First-principles data

formula & symmetry & case & method & remark & result \\
\hline
4H-SiC & P63mc & Au on Si's site, on the 2b site with 4 C neighbours at a mean 1.89 Å, in the growth that favours it most, with chemical potentials relative to the elements of 0 eV for Au and -0.59 eV for Si & r²SCAN with HSE06 band edges & not checked against measurements & ΔE$_{f}$(q = +2) with the Fermi energy at the VBM 4.89 eV; ΔE$_{f}$(q = +1) with the Fermi energy at the VBM 5.20 eV; ΔE$_{f}$(q = 0) with the Fermi energy at the VBM 5.96 eV; ΔE$_{f}$(q = -1) with the Fermi energy at the VBM 7.71 eV; ΔE$_{f}$(q = -2) with the Fermi energy at the VBM 10.06 eV; defect formation energy at mid-gap 5.96 eV \\
Ir & Fm$\bar{3}$m & substitutional Al-Al pair on Ir sites, 108-site supercell, 4.72 Å apart, on lattice sites 4.72 Å apart, sharing 2 host neighbours & PBEsol on rescaled r²SCAN geometries & the same calculation in r2SCAN missed its lab check on indium's pairs in Cu and Ag & binding energy (positive for attraction) -0.047 eV \\
amorphous hydrogenated silicon carbonitride (a-SiCN:H) containing 39 at.% hydrogen (Si$_{36}$N$_{22}$C$_{28}$H$_{54}$ model) & - & reaction Si-N + HBr → Si-Br + H-N of one molecule with one Si-N bond, mean over 3 typical bonds & rev-vdW-DF2 on r²SCAN+rVV10 geometries & barely checked against measurements; the glass is a bond-switching model; probably about 0.2 eV too low, to judge by coupled cluster on molecules; many such bonds gave no path; at some sites the molecule is no longer intact at the start & E$_{act}$ with respect to the molecule's most favorable state next to the bond 0.73 eV \\
interstitial H at the metastable form of the coincidence interface of tetragonal MoSi2(110) with O-terminated α-quartz SiO2(0001) & - & most stable interstitial site, one solute atom per 1.59 nm², matched at 9:7 surface cells, rotated by 19°, SiO2 strained by 4.4% and 4% & DFT (r2SCAN) & not checked against measurements; an idealized interface, with no sites tried inside the SiO2; the partner has distorted; the clean interface may be only metastable; the host has moments that may be an artifact & ΔE for moving the solute from an interstitial site in bulk MoSi$_{2}$ to the segregation site (negative = downhill) -1.92 eV \\
a-InGaZnO (In:Ga:Zn = 1:4:1) & - & Ga atom (neighbours O at 1.87, 1.95, 1.97, 1.97, 2.11 and 2.29 Å; nearest metal Ga at 2.89 Å; 4.45 Å from the defect) at an O vacancy (charge +1; the missing O was bonded to 1 In and 1 Ga; nearest metals Ga at 1.9 Å, In at 1.9 Å, Ga at 2.7 Å, Zn at 3.0 Å and Ga at 3.6 Å) & DFT (r2SCAN) & a learned potential made the glass; this form is never the stable one in HSE06 & local s spin magnetization inside the PAW sphere 0.002 electrons; α minus β p-electron population in the atom's PAW sphere 0.002 electrons; d-projected spin population within the atomic PAW sphere 0.001 electrons \\
Si0.5Ge0.5(100), with OH on each dimer's Si and H on its Ge, on alternate sides of the row & - & O atom (bonded to 2 Si of the surface; accepting an H bond from O) of reacted H2O2 (split into O (on Si), OH (on Si) and H2O (with OH from the slab, with no bond to the surface)), coverage 0.82 per nm² & r²SCAN ΔSCF on r²SCAN+rVV10 geometries & one random arrangement of the alloy; other products may be lower & O 1s XPS binding energy referred to the vacuum level of the surface before adsorption and calibrated to a single measured peak 535.85 eV \\
amorphous SiO2 with 4.1 OH per nm² & - & F atom (in F4W; bonded to W; one of 4 alike) of the adsorbed product of the step O-H* + O-WF5* → (O)2WF4* + HF (earlier: WF6 binds at O-H and loses F as HF), coverage 0.69 per nm² & HSE06 ΔSCF on r²SCAN+rVV10 geometries & not checked against measurements; one small patch, and a learned potential made the glass; the surface is metastable, as it has a lower form; the product may have lower forms & ΔE$_{B}$(F 1s) relative to W-bonded F in WF$_{6}$ gas -1.91 eV \\
palladium adatom on free-standing single-layer 1T-SnS$_{2}$ & - & - & hybrid DFT (HSE06) & not checked against measurements & binding energy of the free neutral atom to the sheet (positive if bound) 2.64 eV \\